Simulation summary

DFT (PBEsol) gives hexagonal InGaS3 in P61 (-4.5% uniaxial deformation along [0001]) a volume of 22.8 Å³ per atom.
r2SCAN+D3(BJ) gives NbSe2 in Pa-3 an energy of formation of -0.55 eV per atom.
r2SCAN meta-GGA gives rhombohedral V2InN in R3m a volume of 13.0 Å³ per atom.
r2SCAN meta-GGA predicts that BaSrMgLaTe4 in P2/m has an energy of formation of -1.68 eV per atom.
SevenNet-0 (machine-learned potential) gives Ca4Co3Ir3Pb2 in R-3m (+1% biaxial strain in the (0001) plane) an energy relative to the unstrained cell of 1.923 meV/atom and a mean in-plane stress, positive in tension of 1.560 GPa.
r2SCAN meta-GGA gives rhombohedral Co2AgSi4 in R-3m a volume of 14.1 Å³ per atom.
HSE06+D3 predicts that C3H9ClSi in P21/m (+2% biaxial strain in the (100) plane) has a theoretical smallest direct gap of 7.194 eV, an energy relative to the unstrained cell of 0.121 meV/atom and a mean in-plane stress, positive in tension of 0.295 GPa.
r2SCAN meta-GGA predicts that orthorhombic Rb3SbO4 in Imm2 has a mean electron mass of 0.46 electron masses.